Calculated properties

With r2SCAN+rVV10, we obtain for polar orthorhombic (Pca21) Hf0.5Zr0.5O2 ((111) film at -2% biaxial strain, one quasi-random Hf16Zr16O64 cell) a mean Born effective charge on Hf atoms of 5.25 e, a mean Born effective charge on Zr atoms of 5.34 e and a mean Born effective charge on O atoms of -2.65 e.
With r2SCAN+rVV10, we obtain for tetragonal (P42/nmc) HfO2 with N on 1.56% of the anion sites and F on 1.56% of the anion sites (Hf$_{32}$O$_{62}$NF periodic cell, no epitaxial constraint, relaxed lattice) a mean Born effective charge on Hf atoms of 5.25 e, a mean Born effective charge on O atoms of -2.63 e, a mean Born effective charge on F atoms of -1.61 e and a mean Born effective charge on N atoms of -3.24 e.
Calculations on tetragonal (P42/nmc) HfO2 with uncompensated vacancies on 3.12% of the O sites (stress-free, Hf32O62 cell) with r2SCAN+rVV10 yield a mean Born effective charge on Hf atoms of 5.20 e and a mean Born effective charge on O atoms of -2.68 e.
Calculations on tetragonal (P42/nmc) Hf0.75Zr0.25O2 with uncompensated vacancies on 6.25% of the O sites (stress-free, one quasi-random Hf24Zr8O60 cell) with r2SCAN+rVV10 (remark: the cell is held, and may deform if free) yield a mean Born effective charge on Hf atoms of 5.32 e, a mean Born effective charge on Zr atoms of 4.50 e and a mean Born effective charge on O atoms of -2.73 e.